Simulation summary

* MgIn5 (P-62m), (10-10) surface, 10.1 Å film: PBE density of electronic states g(E) within roughly 0.2 eV on either side of the Fermi level 0.487 states/eV per atom
* AlAgPtCo (110) surface (F4̄3m), 4.3 Å thin film: PBEsol (remark: doubtful) density of electronic states g(E) within roughly 0.2 eV on either side of the Fermi level 1.315 states/eV per atom, maximum local spin moment 1.419 μB
* VSe2 (P-3m1): LDA (remark: not the ground state) density of electronic states g(E) within roughly 0.2 eV on either side of the Fermi level 0.796 states/eV per atom, Fermi-surface average of vF 3.070 10⁵ m/s, maximum local spin moment 0.000 μB
* CsCl-type ZrRu (110) surface, 9.1 Å thin film: PBEsol density of electronic states g(E) within roughly 0.2 eV on either side of the Fermi level 0.745 states/eV per atom
* millerite (nickel(II) sulfide) (R3m), (112̄0) slab, 9.4 Å thin film: PBEsol (remark: doubtful) density of electronic states g(E) within roughly 0.2 eV on either side of the Fermi level 0.455 states/eV per atom
* ordered W₀.₅Mo₀.₅N (P6₃/mmc): LDA density of electronic states g(E) within roughly 0.2 eV on either side of the Fermi level 0.337 states/eV per atom
* tantalum carbide, (110)-cut slab, around 10 angstroms thick, outermost tantalum swapped out for niobium: WC density of electronic states g(E) within roughly 0.2 eV on either side of the Fermi level 0.366 states/eV per atom
* Ta6C5Si, (100) film, about 10 Å thick ({110} on the underlying cubic axes), with Mo for the outermost Ta: PBEsol density of electronic states g(E) within roughly 0.2 eV on either side of the Fermi level 0.377 states/eV per atom
* MoGeSi (001) surface (Cmcm), 11.6 Å thin film: WC density of electronic states g(E) within roughly 0.2 eV on either side of the Fermi level 0.571 states/eV per atom
* TiGeSi (001) surface (C2/c), 10.8 Å thin film: PBEsol density of electronic states g(E) within roughly 0.2 eV on either side of the Fermi level 0.659 states/eV per atom
* Co₂Fe (001) surface (Cmcm), 10.2 Å thin film: vdW-DF-cx density of electronic states g(E) within roughly 0.2 eV on either side of the Fermi level 1.146 states/eV per atom, spin polarization near EF -46.58 %, maximum local spin moment 2.698 μB
* MgSnO2I2 (Pmm2), sheet, 2 layers: PBE+D3 density of electronic states g(E) within roughly 0.2 eV on either side of the Fermi level 0.316 states/eV per atom